| Compound | System | Theory | Remark | Result |
|---|---|---|---|---|
| hydroxylated monoclinic HfO2(-111), with 2.3 terminal OH and 2.3 bridging OH per nm² | reaction Hf(NMe2)4 → HfC6H18N3* + C2H6N(H)* (in which the surface's O-H bond parts, with what it took from the surface in brackets; Hf(NMe2)4 = tetrakis(dimethylamido)hafnium), 1.31 nm² cell | r2SCAN+rVV10 | - | d<sub>TS</sub>(N–H) of the bond formed in the reaction 1.47 Å; O–H separation at the saddle point for the bond that breaks 1.08 Å; lower limit of the transition-state imaginary frequency 282 1/cm |
| one Ni atom adsorbed on Si(111) with each topmost Si atom capped by a single H | including any reaction with the surface | HSE06+D3(BJ)//r2SCAN+rVV10 | the same calculation in r2SCAN+rVV10 missed its lab check; an atom lies within the surface; it reacts with the surface, and a lower structure may well be missing | adatom binding energy E<sub>b</sub>, free-atom reference (positive = bound) 3.11 eV |
| gaseous AsH2(OMe)⁺ | doublet, cation of: methoxyarsine | ωB97X-D3(BJ) | - | As–H distance (center to ligand) 1.510 Å; As–O separation 1.704 Å; H–As–H angle 110 °; smallest H–As–O valence angle 102 °; largest angle subtended at As by H and O 108 ° |
| reaction CH3C(CH3)CHC(CH3)CH3* → Hdmpd* + H* on Ru(0001) | Hdmpd: 2,4-dimethyl-1,3-pentadiene | r2SCAN+rVV10//rev-vdW-DF2 | the same calculation in rev-vdW-DF2 missed its lab check | transition-state energy relative to the adsorbed reactant 0.43 eV |